Simulation summary

GGA-PBEsol gives Zn2SeTe (R3m) a bulk modulus B_0 of 56 GPa.
EAM (force field) gives Ag2AuCu5 (Amm2) a bulk modulus B_0 of 118 GPa.
GGA-PBEsol predicts that InPS3Se (P1) has a bulk modulus B_0 of 21 GPa.
PET-OMat-S (machine-learned potential) predicts that Ta5NbC2As2 (Amm2) has a bulk modulus B_0 of 206 GPa.
HSE predicts that Pb4CdS2Se3 (R-3m) (on the lattice of Pb4MgS2Se3) has a bulk modulus B_0 of 61 GPa.
GGA-PBEsol predicts that V3Sb (Cmcm) has a bulk modulus B_0 of 159 GPa.
MACE-MPA-0 (machine-learned potential) gives Al4PAsSb2 (Amm2) (1 GPa) a bulk modulus B_0 of 71 GPa.
GGA-PBEsol predicts that Li2CsAsI6 (R-3) has a bulk modulus B_0 of 11 GPa.
r²SCAN gives the hafnium rhodium silver silicide HfRh4Ag2Si (P4/mmm) (lattice fixed to that of HfRh4Zn2Si) a bulk modulus B_0 of 286 GPa.
PET-OMAD-S (machine-learned potential) gives CdAlPS (R3m) a bulk modulus B_0 of 72 GPa.
LDA gives the Ni-Cu-Al compound Ni3CuAl2 (P3m1) a bulk modulus B_0 of 178 GPa.
GGA-PBEsol predicts that In4AsSb3 (I-42m) has a bulk modulus B_0 of 46 GPa.
HSE predicts that the Rb-K-Cu-Bi compound RbK2Cu3Bi2 (R-3m) has a bulk modulus B_0 of 18 GPa.
PET-OMat-S (machine-learned potential) predicts that the Ce-Pt compound CePt (Pm-3m) has a bulk modulus B_0 of 86 GPa.
MACE-MPA-0 (machine-learned potential) gives Te (Pm-3m) a bulk modulus B_0 of 42 GPa. When Te (P3121) is measured, the bulk modulus is 23 GPa (298 K).
GGA-PBEsol gives the cadmium hafnium niobium carbide CdHfNbC (P2/m) a bulk modulus B_0 of 141 GPa.